Computed values

- fluorite HfO2: GW (G0W0@PBE) theoretical band-gap energy 5.22 eV; vs expt.: HfO2 (monoclinic, P21/c): band gap 5.7 eV
- VInSe4 in P2_1/c, #14, ε_[010] = +0.5%, uniaxial: DFT-PBEsol theoretical band-gap energy 0.00 eV
- 2H-SiGe: GW (G0W0@PBEsol) theoretical band-gap energy 0.88 eV; vs expt.: Si0.5Ge0.5 (alloy, amorphous): optical gap 1.43 eV (film, hydrogenated a-Si,Ge:H, about 50 at.% Ge, magnetron sputtered, Tauc plot)
- Mo2AlAuO8 in P2, #3: HSE06@PBE theoretical band-gap energy 1.58 eV
- half-Heusler CoTiSb, at 2 GPa: LDA+U+SOC theoretical band-gap energy 0.97 eV
- AlInSc2O6 in R3, #146: HSE03 theoretical band-gap energy 4.80 eV
- AlScO3 in C2/m, #12, ε_[010] = -1%, uniaxial: DFT-PBE theoretical band-gap energy 3.97 eV
- Mo3S4Te2, sheet: PBE0@PBE theoretical band-gap energy 2.74 eV
- Fe5La in P6/mmm, #191: DFT-PBEsol theoretical band-gap energy 0.00 eV
- NiSBr, sheet, uniaxial strain of +6% parallel to the shortest primitive vector: revPBE theoretical band-gap energy 0.00 eV
- NbAlO4 in P-4m2, #115, at 8 GPa: HSE06@PBE theoretical band-gap energy 4.34 eV
- CaCsI2Br in Pmmm, #47: RPBE theoretical band-gap energy 3.85 eV
- 2H-MoTe2 in P63/mmc, -1% biaxial strain in the (0001) plane: HSE06@PBE theoretical band-gap energy 1.08 eV; vs expt.: unstrained MoTe2 (2H, P63/mmc): band gap 1.0 eV
- AlGaN2 in Pmc2_1, #26, in the unit cell of InAlN2: DFT-PBEsol theoretical band-gap energy 1.83 eV
- Ni8GeSi7 in Pm, #6, (100)-plane biaxial strain: +3%: DFT-PBEsol theoretical band-gap energy 0.00 eV
- wurtzite AlN: B3PW91 theoretical band-gap energy 6.06 eV; vs expt.: band gap 6.2 eV (2H, direct)